- Al(111)/wz-Al0.67Sc0.33N(0001)/Al(111) heterostructure under short-circuit conditions, 8 cation planes thick, ordered alloy with zigzag chains of the rarer cation, fcc Al strained to fit the film, abrupt single-domain model, with 1/3 N removed for each outermost cation at its top interface: LDA on r²SCAN+rVV10 geometries (remark: not checked against measurements; an electrode reconstructed; a band edge may be pinned at the Fermi level) Δ[(φn,top + φn,bottom)/2] between polarization states (up − down) -0.22 eV
- (001)-oriented ferroelectric PbTiO3 film (P4mm) sandwiched between short-circuited TiN(001) electrodes, 16 cation planes thick, ending in TiO2 below and PbO above, rock-salt TiN strained to fit the film, abrupt single-domain model: PBEsol on r²SCAN+rVV10 geometries (remark: not checked against measurements; the electrode is strained by up to 8.1%; sensitive to the k-mesh; carriers spilled into the film in r2SCAN+rVV10, so barriers and fields reflect a pinned band edge, not the interface) Δ[(φn,top + φn,bottom)/2] between polarization states (up − down) 0.08 eV
- shorted metal-ferroelectric-metal structure of Pca2_1 Hf0.5Zr0.5O2(001) with Mo(110) as top and bottom electrodes, 8 cation planes thick, ordered alloy, bcc Mo strained to fit the film, abrupt single-domain model, polarization counted from cubic fluorite, with 1/2 O added and 1/2 H added for each outermost cation at its top interface: LDA on r²SCAN+rVV10 geometries (remark: not checked against measurements) Δ[(φn,top + φn,bottom)/2] between polarization states (up − down) -0.05 eV, [E(P↑) − E(P↓)]/A -0.07 J/m^2
- short-circuited TiN(111)/Hf0.5Zr0.5O2(001)/TiN(111) capacitor with a polar Pca2_1 film and Ti-terminated electrodes, 8 cation planes thick, ordered alloy, rock-salt TiN strained to fit the film, abrupt single-domain model, polarization counted from cubic fluorite, with 1 O added for each outermost cation at its top interface: LDA on r²SCAN+rVV10 geometries (remark: not checked against measurements; a band edge is near the Fermi level in r2SCAN+rVV10, so carriers may spill into the film) Δ[(φn,top + φn,bottom)/2] between polarization states (up − down) -0.32 eV